Calculated properties

Formula; Symmetry; System; Theory; Remark; Result
α-PbO2-type TiO2 supercell of 16 formula units with 1 Ti replaced by Ga and another 1 by V; -; lowest-energy configuration found, zero stress, space group C2; r²SCAN+rVV10; "not checked against measurements; the α-PbO2-type cell's phonons weren't tested"; "average bond length d_av of Ti 1.937 Å; ECN of Ti 5.5; average bond length d_av of Ga 1.971 Å; ECN of Ga 5.9; average bond length d_av of V 1.804 Å; ECN of V 4.5"
aqueous cleavage of the Si-N bond of Si(OSiH3)2(NH2)-NHSiH3 (a cluster model of silicon oxynitride) by HO2⁻ (keeping its O-O bond); -; plus 3 explicit H2O, etchant conc. 1 M, proceeding associatively; PBE0-D3(BJ)/SMD//B3LYP-D4; "this method missed its lab check; the change with temperature is unreliable; probably overstates the barrier, as another protonated group would leave first; ωB97M-V's Si-N barriers are far below those from measured etch rates"; log10 of the per-bond transition state theory rate in s⁻¹ at 80 °C in 1 M etchant 4.8
gas-phase dissociation Pt(CO)2(PMe3)⁻ → Pt(CO)2⁻ + PMe3; -; -; ωB97M-V//ωB97X-D3(BJ); not checked against measurements; dissociation energy (T = 0 K) 1.01 eV
corundum (Al2O3); -; Ga substitutional on Al paired with a Mg substitutional on Al, charge +1, spin 1, about C1 symmetry, nucleus: O with 4 Al at 1.87 to 2.01 Å, 2.5 Å from the atom with the most spin; DD-PBE0 on HSE06 geometries; -; "¹⁷O hyperfine coupling (A_xx + A_yy + A_zz)/3 -8.22 MHz; ¹⁷O dipolar hyperfine coupling T (A∥ = a_iso + 2T) -9.01 MHz; ¹⁷O C_Q -1.06 MHz; site spin magnetisation (Voronoi-cell integration) 0.100 electrons"
a-InGaZnO (In:Ga:Zn = 2:3:1); -; "O atom (bonded to 2 Ga and 1 Zn; 2.57 Å from the defect) at an O vacancy with one H 3.9 Å away (charge -1; as H on metal; the missing O was bonded to 1 In, 2 Ga and 1 Zn; the metals nearest to the vacant site are Zn at 1.5 Å, Ga at 1.8 Å, Ga at 2.1 Å, Zn at 2.6 Å and In at 3.6 Å)"; HSE06 on r²SCAN geometries; "such values missed their lab check; a learned potential made the glass; metals trap two of the electrons, and in HSE06 such forms are almost never as stable as charge +1; the sign means little, as η is near 1"; ¹⁷O quadrupole coupling C_Q (eQV_zz/h) -3.32 MHz
the reaction Al(CH3)2Cl* → Al(CH3)2* + Cl* on Al/Rh-terminated RhAl(110) precovered with 3.0 PF3 per nm²; -; 1.01 nm² cell; harmonic transition-state theory on RPBE//rev-vdW-DF2; "the saddle has no imaginary mode on a rigid slab; may be too fast, as any rise to the separated fragments isn't counted"; log10 of the reactive sticking coefficient at 300 °C, neglecting site blocking by the layer -9.7
bare zinc-blende ZnS(110); -; etch step CH2F2(g) → CH2F (on 1 S) + F (on 1 Zn) (CH2F2 breaking its C-F bond), A = 1.22 nm² per surface cell; transition-state theory on r²SCAN+rVV10; not checked against measurements; "log10 of the rate of passing over the activation barrier in s⁻¹ per available site, gas reactant at 1 Torr, 25 °C -13.6; log10 of the rate of passing over the activation barrier in s⁻¹ per available site, gas reactant at 1 Torr, 250 °C -7.0; log10 of the rate of passing over the activation barrier in s⁻¹ per available site, gas reactant at 1 Torr, 600 °C -3.3; log10 of the rate coefficient in s⁻¹ for crossing the activation barrier from the adsorbed state, 25 °C -9.4; log10 of the rate coefficient in s⁻¹ for crossing the activation barrier from the adsorbed state, 250 °C -0.3; log10 of the rate coefficient in s⁻¹ for crossing the activation barrier from the adsorbed state, 600 °C 4.6"
wurtzite AlN; P6_3mc, no. 186; Mg substitutional on Al paired with a Zn substitutional on Al, charge 0, spin 1, about Cs symmetry, nucleus: Zn with 4 N at 1.93 to 2.13 Å, part of the defect, 2.06 Å from the atom with the most spin; PBEsol on HSE06 geometries; the isotropic part lacks core polarization; "⁶⁷Zn Fermi contact parameter a -24.1 MHz; axial hyperfine parameter b(⁶⁷Zn) (where A∥ = a + 2b) 3.44 MHz"
rutile GeO2; P42/mnm; Ga on Ge's site next to Si on Ge's site, charge 0, spin 1/2, about Cs symmetry, nucleus: O with 1 Si at 1.83 Å and 2 Ge at 1.92 Å, 2.51 Å from the atom with the most spin, mean of 2 alike; DFT-HSE06; -; "¹⁷O hyperfine coupling (A_xx + A_yy + A_zz)/3 -9.67 MHz; ¹⁷O dipolar hyperfine coupling T (A∥ = a_iso + 2T) -10.6 MHz; ¹⁷O C_Q 7.10 MHz; η 0.18; site spin magnetisation (Voronoi-cell integration) 0.057 electrons; s-orbital spin population in the atom's PAW sphere 0.002 electrons"
amorphous In-Zn-O with In:Zn = 1:2; -; O atom (neighbours Zn at 2.00 Å (which has 4 O), Zn at 2.05 Å (4 O), In at 2.20 Å (6 O), In at 2.22 Å (5 O)), defect-free, melt-quenched sample 7; HSE06 ΔSCF on r²SCAN geometries; "not checked against measurements; a learned potential made the glass"; O 1s binding energy relative to the average for oxygen in the defect-free film -0.23 eV
atomic boron incorporated interstitially just below the (110)-oriented Nb surface; -; most stable subsurface site within 2.15 Å of the surface, 1.6 B per nm²; r²SCAN+rVV10 on rescaled rev-vdW-DF2 geometries; the same calculation in rev-vdW-DF2 missed its lab check on pure metals; "reaction energy ΔE for BH3(g) → absorbed B + 3/2 H2(g) (ΔE < 0 exothermic) -1.24 eV; E_rel with respect to B_ads -0.30 eV"
Ta_Ti-doped cubic SrTiO3 (Pm-3m) at 6.25% Ti-site occupancy (1.0×10^21 cm^-3); -; periodic charge-neutral doping, pristine r2SCAN lattice constants, SOC not included; HSE06 on r²SCAN geometries; "this method missed its lab check; forms that distort the whole host were lower"; "calculated band gap change of the undoped host at the same electron concentration in a jellium background 0.056 eV; electron optical effective mass (undoped host, same electron concentration, jellium background) 0.682 m₀; Drude plasma frequency of the pristine host with the same electron concentration and a uniform compensating background 1.46 eV"
OH on C6H6-precovered Mo(321) (1.2 C6H6/nm²); -; lateral cell area: 1.67 nm²; RPBE//rev-vdW-DF2; "the same calculation in rev-vdW-DF2 missed its lab check on clean surfaces; the clean surface's cell may differ in width"; ΔΔE_ads vs. clean surface (positive = weaker binding) 0.15 eV
wurtzite ZnO; P63mc; C on O's site, net spin 2 μB at charge 0 and 1 μB at charge -1; DD-r²SCAN; "from an extrapolated curve; such barriers missed their lab check, and real ones can be far lower"; classical barrier for hole capture at charge state -1 (configuration-coordinate diagram) 1.26 eV
interstitial Ge in amorphous TiB2; -; relaxed from the largest voids, site-averaged; DFT-r2SCAN; "this method missed its lab check; a learned potential made the glass; other atoms move most in some hops; the glass settled further at some sites; some hops end in hardly any well; some hops don't start from their lowest state; single hops understate the barrier to diffusion"; minimum single-hop barrier 1.88 eV
amorphous In-Ga-Zn oxide (In:Ga:Zn = 1:2:1); -; "O atom (bonded to 3 Ga and 1 Zn; 3.76 Å from the defect) at interstitial H (charge -1; as a hydroxyl; nearest metals Zn at 2.2 Å, Ga at 2.2 Å, In at 2.7 Å, Zn at 2.8 Å and Ga at 3.1 Å)"; DFT-r2SCAN; "such values missed their lab check; a learned potential made the glass; metals trap two of the electrons, and in HSE06 such forms are almost never as stable as charge +1"; "¹⁷O quadrupole coupling C_Q (eQV_zz/h) 3.54 MHz; quadrupole asymmetry parameter η 0.28"